r2SCAN gives a two-dimensional (2D) nanosheet of In2Si2Te5S (remark: doubtful) an ionization energy of 5.61 eV. WC gives the (11-20) surface of RbScS2 (R-3m) (7.6 Å film) an ionization energy of 4.18 eV.